PBEsol gives intermetallic AgCu in P4/nmm (remark: doubtful) a Fermi-surface average of v<sub>F</sub> of 9.797 10⁵ m/s. WC predicts that L12 AgPt<sub>3</sub> in Pm-3m (under uniaxial strain of +1.6% in the [001] direction, other dimensions fixed) has a Fermi-surface average of v<sub>F</sub> of 4.125 10⁵ m/s. r2SCAN+SOC gives intermetallic InAl<sub>2</sub> in I4/mmm (remark: doubtful) a Fermi-surface average of v<sub>F</sub> of 12.08 10⁵ m/s. PBEsol predicts that MoSi (molybdenum silicide) in P4/nmm (remark: doubtful) has a Fermi-surface average of v<sub>F</sub> of 4.283 10⁵ m/s. r2SCAN predicts that PdSnBi2 in Cmmm (on the lattice of PdSnSb2) (remark: doubtful) has a Fermi-surface average of v<sub>F</sub> of 8.918 10⁵ m/s. HSE06 predicts that CrB-type SiZr (+1% biaxial strain parallel to (010)) (remark: doubtful) has a Fermi-surface average of v<sub>F</sub> of 5.428 10⁵ m/s. PBEsol predicts that HfGe (hafnium germanide) in P6<sub>3</sub>/mmc (initialized in the wurtzite phase) (remark: doubtful) has a Fermi-surface average of v<sub>F</sub> of 4.883 10⁵ m/s. HSE06 predicts that intermetallic Cd<sub>2</sub>PtAg in P4/mmm (remark: doubtful) has a Fermi-surface average of v<sub>F</sub> of 11.27 10⁵ m/s. PBEsol+D3(BJ) predicts that intermetallic MgSn in P-6m2 (at the lattice parameters of InSn) (remark: doubtful) has a Fermi-surface average of v<sub>F</sub> of 12.62 10⁵ m/s. r2SCAN gives intermetallic CaAg<sub>2</sub>In in Fm-3m (remark: doubtful) a Fermi-surface average of v<sub>F</sub> of 8.335 10⁵ m/s. r2SCAN predicts that intermetallic YAl<sub>2</sub> in P6/mmm has a Fermi-surface average of v<sub>F</sub> of 6.581 10⁵ m/s. MN15-L gives hexagonal close-packed Rh (external pressure of 4 GPa) (remark: doubtful) a Fermi-surface average of v<sub>F</sub> of 3.974 10⁵ m/s. HSE06 gives intermetallic VPd in P4/nmm (at the lattice parameters of TaPd) (remark: doubtful) a Fermi-surface average of v<sub>F</sub> of 2.811 10⁵ m/s. HSE06 gives Sc2GaAl in Fm-3m (remark: doubtful) a Fermi-surface average of v<sub>F</sub> of 3.868 10⁵ m/s. PBEsol predicts that intermetallic Ti<sub>3</sub>Sn in Pm-3m (remark: doubtful) has a Fermi-surface average of v<sub>F</sub> of 1.914 10⁵ m/s. HISS predicts that NiAs-type STi (-0.8% biaxial strain parallel to (10-10)) has a Fermi-surface average of v<sub>F</sub> of 3.596 10⁵ m/s, a strain energy of 0.205 meV atom⁻¹ and an average in-plane stress (σ<sub>xx</sub> + σ<sub>yy</sub>)/2 (tensile > 0) of -1.447 GPa. TPSS predicts that intermetallic ScZrInGa in P4mm (remark: doubtful) has a Fermi-surface average of v<sub>F</sub> of 2.492 10⁵ m/s. HSE06 predicts that Ca2CuIn in P4/mmm (remark: doubtful) has a Fermi-surface average of v<sub>F</sub> of 4.814 10⁵ m/s. LDA gives Ag2InGa in P4/mmm (on the lattice of Mg2InGa) (remark: doubtful) a Fermi-surface average of v<sub>F</sub> of 10.04 10⁵ m/s. HSE06 predicts that intermetallic YZrInGa in P4mm (remark: doubtful) has a Fermi-surface average of v<sub>F</sub> of 4.251 10⁵ m/s. PBEsol gives intermetallic LaIn<sub>2</sub>Al in P4/mmm (remark: doubtful) a Fermi-surface average of v<sub>F</sub> of 6.028 10⁵ m/s. r2SCAN gives intermetallic Sr<sub>2</sub>AgMg in P4/mmm (remark: doubtful) a Fermi-surface average of v<sub>F</sub> of 4.126 10⁵ m/s and an unscreened plasma frequency along c of 4.342 eV. r2SCAN predicts that intermetallic HfTiMoAu in P4mm has a Fermi-surface average of v<sub>F</sub> of 3.965 10⁵ m/s. PBEsol gives EuGe2-type BaSi<sub>2</sub> (external pressure of 2 GPa) (remark: doubtful) a Fermi-surface average of v<sub>F</sub> of 5.829 10⁵ m/s. PBEsol predicts that TlAu<sub>2</sub>Sb (thallium gold antimonide) in Pm (remark: doubtful) has a Fermi-surface average of v<sub>F</sub> of 8.850 10⁵ m/s. WC predicts that intermetallic LiCu<sub>3</sub> in Pm-3m (+2.4% shear, axes [110] and [001]) (remark: doubtful) has a Fermi-surface average of v<sub>F</sub> of 7.311 10⁵ m/s. sX-LDA predicts that face-centered tetragonal In has a Fermi-surface average of v<sub>F</sub> of 16.58 10⁵ m/s. r2SCAN+SOC predicts that intermetallic ZnRh<sub>2</sub>Pt in I4/mmm has a Fermi-surface average of v<sub>F</sub> of 1.885 10⁵ m/s. LDA gives Ti2C in P-3m1 (remark: doubtful) a Fermi-surface average of v<sub>F</sub> of 2.354 10⁵ m/s. rev-vdW-DF2 predicts that RbSi in P3m1 (remark: doubtful) has a Fermi-surface average of v<sub>F</sub> of 3.312 10⁵ m/s. WC predicts that intermetallic CaZnLaAg in P4mm (remark: doubtful) has a Fermi-surface average of v<sub>F</sub> of 3.217 10⁵ m/s. PBEsol+SOC gives ordered MoSi<sub>0.5</sub>Ge<sub>0.5</sub> in Amm2 (remark: doubtful) a Fermi-surface average of v<sub>F</sub> of 3.282 10⁵ m/s.